Simulation summary

compound & system & theory & remark & result \\
\hline
C on Ga's site with added H near the interface of Al2O3 on cation-terminated In0.5Ga0.5As(001) & d = 2.9 Å into In$_{0.5}$Ga$_{0.5}$As, measured from interface 1 (Al$_{2}$O$_{3}$ on the upper, cation-terminated (001) face of In$_{0.5}$Ga$_{0.5}$As) & DFT-HSE06 & one site in one model & net spin magnetic moment in charge state +1 1 Bohr magnetons; largest Hirshfeld atomic magnetic moment, on As, in charge state +1 0.60 Bohr magnetons \\
free-standing monolayer 1H-MoS2 with a vacancy of one Mo and three of its S neighbours (cut from the upper face) & in a periodic sheet of 77 atoms & r2SCAN+rVV10 & the defect has reconstructed, with an atom moved to another site & M$_{tot}$ (spin) 0.00 Bohr magnetons; radius of the widest straight channel through the sheet (to the nuclei) 1.73 Å; largest displacement of an atom as the defect relaxes 2.44 Å \\